compound  symmetry  method  remark  formation energy per atom [eV/atom]
TaTiBa₂O₆  P4/mmm  SCAN  doubtful: it includes the strain energy of another functional's geometry  -3.37
HfSnSi₂O₈  Cmmm  PBE  -  -2.40